DFT results

H grain boundary diffusion along the Σ9 (114)[1-10] symmetric tilt boundary in fcc Ir; PBEsol (remark: the same calculation in r2SCAN missed its lab check); segregation energy from the Ir lattice interior, most stable bulk site as reference (negative = stable segregation): -0.77 eV
monoclinic (P21/c) HfO2 with Ho on 6.25% of the cation sites and compensating vacancies on 1.56% of the O sites, stress-free, one quasi-random Hf30Ho2O63 cell; LDA (remark: not checked against measurements); total energy relative to the ferroelectric orthorhombic phase (Pca21): -38.5 meV per formula unit
α-cristobalite SiO2(101) with 4.9 single silanols per nm², band of the O-H stretch of weakly hydrogen-bonded OH bonded to Si (the 3rd highest in wavenumber of 3 such; one mode per cell) at the reacting site after the step Zr-O-H* + HfCl4 → Zr-O-HfCl3* + HCl (earlier: ZrCl4 binds at O-H and loses Cl as HCl, then H2O replaces the grafted group's Cl with OH, releasing HCl (three times)), 1.6 nm² cell; r2SCAN+rVV10 (remark: such values missed their lab check in r2SCAN+rVV10; the product may have lower forms); band position (harmonic approximation): 3636 cm^-1; harmonic band position after H → D exchange: 2648 cm^-1
H3O⁺-mediated Si–O bond hydrolysis in Si(OH)2F–OSi(OH)3 (SiO2 cluster model) in aqueous solution, 6 further explicit waters, etchant at 1 mol/L, associative path; ωB97M-V/SMD//B3LYP-D4 (remark: this method missed its lab check; probably too high, as the hydronium must stay beside the bond); electronic energy of the pre-reaction complex with respect to the separated reactants: -72.2 kJ mol⁻¹; E_el(TS1) − E_el(separated reactants) for Si–O bond formation with H transfer: -25.7 kJ mol⁻¹; electronic energy of formation of the first intermediate (adduct) from the isolated reactants: -42.5 kJ mol⁻¹; electronic energy change from the isolated reactants to transition state 2 (hydrogen transfer): -25.9 kJ mol⁻¹; electronic energy of the adduct intermediate IM2 with respect to the separated reactants: -34.0 kJ mol⁻¹; electronic energy of the third transition state (Si–O bond breaking) with respect to the separated reactants: -25.1 kJ mol⁻¹
wurtzite gallium mononitride [P6_3mc], complex of Cd at the Ga position and Zn at the Ga position, charge -1, spin 1/2, about C1 symmetry, nucleus: Ga with 4 N at 1.92 to 1.95 Å, 3.54 Å from the atom with the most spin; r2SCAN on HSE06 geometries (remark: the isotropic part lacks core polarization; in a test radical the isotropic part was over 25% off the all-electron value); ⁶⁹Ga isotropic hyperfine coupling: -23.1 MHz; axial hyperfine coupling constant b of ⁶⁹Ga (with A∥ = a + 2b): 0.44 MHz
aluminium arsenide [F-43m], in compression along [111], other stresses relaxed; HSE06 on r2SCAN geometries (remark: past the first instability in r2SCAN; on a coarse k-mesh that may miss the band edges); bandgap at the r2SCAN peak stress: 0.00 eV
interstitial Na in amorphous Ir45Ta55, relaxed from the largest voids, mean over sites; r2SCAN (remark: a learned potential made the glass); Na Bader charge at the local minimum: 0.72 e; Bader volume of Na at rest: 6.6 Å^3; magnetic moment of Na at rest: 0 μ_B; equilibrium distance between Na and the closest atom: 2.59 Å
tetragonal (P42/nmc) Hf0.5Zr0.5O2 with Sc on 6.25% of the cation sites and Cl on 3.12% of the anion sites, stress-free, one quasi-random Hf15Zr15Sc2O62Cl2 cell; HSE06 (remark: the same calculation in r2SCAN+rVV10 missed its lab check; the tetragonal cell is distorted, and is tetragonal only on average); one third of the trace of the static dielectric tensor at fixed strain: 30.6; lowest principal clamped static permittivity ε^S: 19.6; middle principal static relative permittivity at fixed strain: 34.6; highest principal static k value at fixed strain: 37.7
bare Ru(0001) facet, reaction CoCp2 → Co(C5H5)* + C5H5* (dissociative adsorption), 1.01 nm² cell; r2SCAN+rVV10 (remark: not checked against measurements); adsorption energy before reaction (negative if bound): -1.92 eV; E_rxn (product vs. separated reactants): -4.18 eV; energy of reaction from isolated reactants to product, at the best site identified: -4.29 eV
SiFI3* → SiI3* + F* on the Si-terminated Mo5Si3(110) surface; harmonic transition-state theory on optB88-vdW//rev-vdW-DF2 (remark: the same calculation in rev-vdW-DF2 missed its lab check on barriers; the path may rise further; only an estimate, as no saddle converged; further bonds break past the saddle); decadic logarithm of the forward rate coefficient in s⁻¹ at 200 °C: 12.0; decadic logarithm of the forward rate coefficient in s⁻¹ at 300 °C: 12.1; decadic logarithm of the forward rate coefficient in s⁻¹ at 400 °C: 12.1; log10 of the reverse rate constant in s⁻¹ at 300 °C, per site at unit coverages: 3.0; base-10 logarithm of the reactive sticking coefficient at 300 °C: 0.0
H-passivated InN(0001), except at the reaction site, reaction GaCl3(g) + NH2* → NH(GaCl2)* + HCl(g) (exchange with a surface group; the two bonds swap partners) at a surface In atom, H on three top atoms in four, a neighbouring In bears H, 1.30 nm² cell; HSE06-D3(BJ)//r2SCAN+rVV10 (remark: not checked against measurements; other bonds change too; the saddle may be that of another motion; the surface rearranged as it relaxed); ΔE‡ (from an intermediate): 2.73 eV; TS energy vs. separated reactants: -0.61 eV; reverse barrier relative to an intermediate state: 1.39 eV; energetic span of the reaction path, desorption included (largest rise from any state to a later one): 2.97 eV
F-terminated Si(100)-(2×1) (one F per dimer atom), one impact of a neutral 50 eV Ar atom, incident at 75° from the normal, on a line that passes 1.24 Å from F 1.5 Å above the top and 0.74 Å from F 1.5 Å above the top, slab at 0 K; r2SCAN molecular dynamics (remark: one trajectory, not a mean); kinetic energy of the remaining atoms at the end of the simulation (547 fs): 1.86 eV; ΔE_pot(t_end = 547 fs): 3.68 eV; energy transferred to the surrounding solid, modelled by damping, over the full 547 fs trajectory: 2.29 eV
tetragonal strontium titanium oxide [I4/mcm], Cd at the Ti position, net spin 1 μB at charge +1 and 0 μB at charge 0, in a metastable form at charge 0; r2SCAN (remark: one charge would lose its carrier to a band; depends on the cell's size; may include a distortion of the host itself; such energies were too low in their lab check); vertical PL energy, conduction band electron captured by the defect at q = +1: 1.30 eV; vertical hole photoionization energy of the defect in charge state +1: 1.00 eV
homogeneous gas-phase addition reaction MoO2(acac)2 + H2O → MoO(acac)2(OH)2, acac: acetylacetonate; r2SCAN-D4//ωB97X-D3(BJ) (remark: not checked against measurements); ΔH_rxn at 298 K: 36.0 kJ mol⁻¹
amorphous mixed oxide of indium, gallium and zinc in the atomic proportions 1:3:6, O atom (bonded to 2 Ga and 1 Zn; 2.78 Å from the defect) at an O vacancy holding one H (charge +1; as H on metal; the missing O was bonded to 4 Zn; nearest metals Zn at 2.0 Å, Zn at 2.0 Å, Zn at 2.9 Å, Zn at 2.9 Å and Zn at 3.3 Å); r2SCAN (remark: such values missed their lab check; a learned potential made the glass); electric quadrupole coupling constant C_Q of the O-17 nucleus: 5.02 MHz; quadrupolar asymmetry parameter η_Q: 0.47
amorphous In-Ga-Zn oxide (In:Ga:Zn = 5:1:6), Zn atom (bonded to 4 O; 2.63 Å from the defect) at interstitial H (charge -1; as a hydroxyl; nearest metals Zn at 2.6 Å, In at 2.7 Å, Ga at 2.8 Å, Zn at 2.8 Å and In at 2.8 Å); HSE06 on r2SCAN geometries (remark: such values missed their lab check; a learned potential made the glass; it may ionize in a larger cell; metals trap two of the electrons, and in HSE06 such forms are almost never as stable as charge +1); electric quadrupole interaction constant C_Q(⁶⁷Zn): 16.9 MHz
CuCl bulk phase [F-43m], etch reaction CuCl(s) + 2 NH3(g) → CuCl(NH3)2(g); RPBE//r2SCAN+rVV10 (remark: only r2SCAN+rVV10 has a lab check's verdict); ΔE_rxn per atom removed (overall reaction): -0.25 eV
amorphous InGaO_x (In/Ga = 1/5), O atom (bonded to 1 In and 2 Ga; to 1 In and 3 Ga without the defect; 2.95 Å from the defect) at interstitial H (charge -1; as a hydroxyl; nearest metals Ga at 2.2 Å, Ga at 2.3 Å, In at 2.7 Å, Ga at 3.3 Å and Ga at 3.6 Å); HSE06 on r2SCAN geometries (remark: such values missed their lab check; a learned potential made the glass; the structure isn't a minimum in HSE06; it may ionize in a larger cell; metals trap two of the electrons, and in HSE06 such forms are almost never as stable as charge +1); electric quadrupole coupling constant C_Q of the O-17 nucleus: 5.43 MHz
clean (10-10) surface of AlN, surface Al atom (bonded to 3 N, and to F of the adsorbate; 0.1 Å below the adsorbate-free surface's top heavy atom) beside intact adsorbed octafluorocyclobutane, coverage 1.08 per nm²; PBEsol ΔSCF on r2SCAN+rVV10 geometries (remark: its lab check passed, but had no case like this; its calibration, in a metal, may not carry over); BE(Al 2p3/2) relative to E_vac of the surface prior to adsorption (single-line experimental calibration): 78.33 eV
amorphous mixed oxide of indium, gallium and zinc in the atomic proportions 3:1:1, O atom (bonded to 3 In; 2.81 Å from the defect) at an O vacancy (charge 0; the missing O was bonded to 2 In and 1 Ga; nearest metals In at 1.6 Å, Ga at 1.7 Å, In at 2.2 Å, In at 3.1 Å and Zn at 3.5 Å); HSE06 on r2SCAN geometries (remark: such values missed their lab check; a learned potential made the glass); electric quadrupole coupling constant C_Q of the O-17 nucleus: 6.03 MHz
bare Si0.75Ge0.25(001)-2×1, band of the Si-H stretch of SiH bonded to three Si (one mode per cell) at the reacting site after the step PH3(g) → PH2* + H* (at the two atoms of one dimer (bare Si and bare Si)), 2.4 nm² cell; PBEsol (remark: the product may have lower forms); bond length averaged over the stretching bonds: 1.506 Å
(111)B-oriented GaAs with a clean 2×2 surface, reaction AsH2C(CH3)3(g) → AsHC(CH3)3* + H* (dissociative adsorption) at two atoms of one trimer (bare As and bare As), 1.66 nm² cell; r2SCAN+rVV10; As–As distance for the bond formed in the reaction, in the product: 2.45 Å; formed H-As bond length in the final state (FS): 1.53 Å
gas-phase dissociative ionization e⁻ + SeMePh → SePh + CH3⁺ + 2 e⁻; B2GP-PLYP-D3(BJ)//ωB97X-D3(BJ) (remark: not checked against measurements); 0 K thermochemical threshold energy: 12.26 eV
SiH3 adsorbed on Ni-terminated δ-Ni2Si(100) (axes b < a < c) precovered with 22.9 Ni per nm², 1.05 nm² cell; RPBE//rev-vdW-DF2 (remark: the same calculation in rev-vdW-DF2 missed its lab check on clean surfaces); formation energy (reference species: SiH4(g), H2(g)): -1.69 eV; adsorption energy relative to that on the clean surface (positive = destabilized): -0.39 eV